Simulation summary

bare Mo(110) vs. monoclinic ZrO₂(-111) hydroxylated to 4.5 nm⁻² bridging OH, initial uptake of MoCl5 after the inhibitor bis(dimethylamino)dimethylsilane (100 Pa; a layer with a one-molecule gap in each cell wherever it stays), precursor supplied at 10 Pa
functional: transition-state theory on r2SCAN+rVV10 (no better than guessing on published processes)
remark: this method missed its lab check on sticking probabilities; first steps on ideal surfaces, not a film's selectivity; this approach missed its lab check on selectivity; uptake on Mo(110) is rough
lg of the substrate-to-substrate uptake rate ratio, Mo(110) divided by ZrO₂, T = 250 °C: 0.0